PBEsol run on Ag2SiS3 in Cc finished: shortest distance from S to its first shell of neighbours = 2.085 Å, longest distance from S to its first shell of neighbours = 2.537 Å
r²SCAN+D3(BJ) run on TiPt2S3Se3 in Cm finished: shortest distance from S to its first shell of neighbours = 2.329 Å, longest distance from S to its first shell of neighbours = 2.519 Å